First-principles data

Calculations on Pb2LaNbO6 (space group Pmm2) (uniaxial strain ∥ [001]: -3%) with PBEsol yield a strain energy Es of 1.837 meV/atom and a σ_uniaxial (tensile > 0) of -0.943 GPa. Calculations on ZnO (zinc monoxide) (space group F-43m) (+1.5% equibiaxial strain in (111)) with rigid-ion Morse (force field) yield a strain energy Es of 4.128 meV/atom and a half-trace of the in-plane stress tensor (compression negative) of 3.733 GPa. With PET-MAD-S 1.6+D3(BJ) (machine-learned potential), we obtain for ordered Sn0.75Si0.25Se2 (space group P-3m1) (-1.5% equibiaxial strain in (0001)) a strain energy Es of 5.023 meV/atom and a half-trace of the in-plane stress tensor (compression negative) of -2.164 GPa. With SevenNet-0 (machine-learned potential), we obtain for NaMnH3 (space group Pm-3m) (-1.5% equibiaxial strain in (111)) (remark: not the ground state) a strain energy Es of 1.297 meV/atom and a half-trace of the in-plane stress tensor (compression negative) of -1.696 GPa. With GFN1-xTB (tight binding), we obtain for Co3NiSi8 (space group I4/mmm) (-1% biaxial strain in the (001) plane) a strain energy Es of 1.396 meV/atom and a half-trace of the in-plane stress tensor (compression negative) of -1.430 GPa. Calculations on Na3HfF8 (space group Cmcm) (-1.5% equibiaxial strain in (010)) with PET-OMAD-S (machine-learned potential) yield a strain energy Es of 1.646 meV/atom and a half-trace of the in-plane stress tensor (compression negative) of -1.165 GPa. Calculations on a sheet of MnBr2 (manganese dibromide) (biaxial strain ε∥ = +1%) with MACE-MPA-0 (machine-learned potential) yield a strain energy Es of 1.206 meV/atom and an average in-plane stress (tensile positive) of 0.430 N/m. With MACE-MPA-0 (machine-learned potential), we obtain for CaAg (space group Cmcm) (+0.5% equibiaxial strain in (001)) a strain energy Es of 0.157 meV/atom and a half-trace of the in-plane stress tensor (compression negative) of 0.180 GPa.